| Compound | Case | Functional | Remark | Total EI cross section (70 eV) [Å²] | Total EI cross section (100 eV) [Å²] | Total EI cross section (200 eV) [Å²] | Total EI cross section (500 eV) [Å²] | Total EI cross section (1000 eV) [Å²] |
|---|---|---|---|---|---|---|---|---|
| gaseous SiMe(SiH3) | name: methyl(silyl)silicon | binary-encounter-Bethe (BEB) theory on G0W0 levels//ωB97X-D3(BJ) | not checked against measurements | 12.2 | 11.2 | 8.20 | 4.52 | 2.67 |
| gaseous B(SiH3) | name: (silyl)boron | binary-encounter-Bethe (BEB) theory on G0W0 levels//ωB97X-D3(BJ) | not checked against measurements; a structure keeps a stray imaginary mode | 7.18 | 6.59 | 4.80 | 2.64 | 1.56 |
| gaseous Cu(hfac)(vtms) | name: (hexafluoroacetylacetonato)(vinyltrimethylsilane)copper | binary-encounter-Bethe (BEB) theory on G0W0 levels//ωB97X-D3(BJ) | not checked against measurements | 36.9 | 38.1 | 33.3 | 21.3 | 13.4 |
| gaseous GaF(NH2) | name: amidofluorogallium | binary-encounter-Bethe (BEB) theory on G0W0 levels//ωB97X-D3(BJ) | not checked against measurements | 6.89 | 7.00 | 6.10 | 4.00 | 2.58 |